DFT results

F2Pt (P42/mnm, #136) / DFT-PBEsol (remark: doubtful: a missing or small moment may come from starting with too little spin, or none) / D(E) averaged from about 0.2 eV below to about 0.2 eV above EF: 0.714 states/eV per atom